We ran r2SCAN+rVV10 on the reaction SiCl2* → SiCl* + Cl* (decomposition of an adsorbed fragment; the group's Cl moves to a surface Si atom that is bonded to its site) bridging neighbouring atoms of two dimers in one row (Si and Si) on (001)-(2×1) surface of Si, clean away from the reaction site (periodic surface cell, 2.36 nm²) (remark: a state with two lone dangling bonds may have a lower, spin-polarized form) and found that its change in zero-point energy on reaction is 0.00 eV.